| Formula | Symmetry | Case | Method | Remark | Result |
|---|---|---|---|---|---|
| Ti2WAl | P4/mmm | - | r²SCAN | - | volume 16.1 Å³/atom |
| CuAg3Cd2Ge2S2Te6 | P1 | - | HSE06 | - | longest Cd–neighbour distance in the first coordination sphere 2.902 Å |
| SrPbHgO2Cl2 | Cm | - | r²SCAN | - | electron band mass 0.74 m_0 |
| fcc Ir | Fm-3m | +3% shear strain between [110] and [001] | MEAM (force field) | - | total energy per atom referenced to zero strain 10.72 meV per atom; shearing stress (τ) 8.091 GPa |
| ScZr5 | Cm | - | SevenNet-0 (machine-learned potential) | - | wavenumber of the lowest-lying optical phonon at the Brillouin zone centre (negative if imaginary) 54.37 cm⁻¹ |
| C8H20Cu2I2N4S4 | P-1 | at 1 GPa | HSE06+D3(BJ) | doubtful: the cell may not be fully relaxed | electron band mass 9.08 m_0 |
| CoCu3Al6 | P3m1 | - | PET-OMat-S (machine-learned potential) | - | VRH shear modulus G 67.51 GPa; aggregate Young's modulus Y (VRH) 168.6 GPa; c11 199.7 GPa; c12 80.27 GPa; c13 48.48 GPa; c33 252.6 GPa |
| ZnHgSSe | P2/m | - | r²SCAN | - | average distance from the Zn site to its 6 nearest neighbors 2.724 Å |
| AgCo4 | I4/m | - | PBEsol | - | DOS within ~0.2 eV of E_F 0.965 states/eV per atom; spin polarization near the Fermi level -68.02 %; maximum local spin moment 1.643 μB; MAE (positive for easy axis) 0.038 meV per atom; MAE density (easy axis if positive) 0.528 MJ/m³; orbital magnetic moment μ_L of the most magnetic species 0.081 μB |
| Ni8Zn | I4/mmm | - | PBEsol | - | wavenumber of the lowest-lying optical phonon at the Brillouin zone centre (negative if imaginary) 170.3 cm⁻¹ |
| Ni3P | I-4 | +1.2% uniaxial strain along [001] | r²SCAN | - | DOS within ~0.4 eV of E_F 0.614 states/eV per atom; total energy per atom referenced to zero strain 0.608 meV per atom; uniaxial stress (tension positive) 1.726 GPa |
| TiWRu3Co2Ni | I2_12_12_1 | - | SCAN | - | DOS within ~0.4 eV of E_F 0.902 states/eV per atom |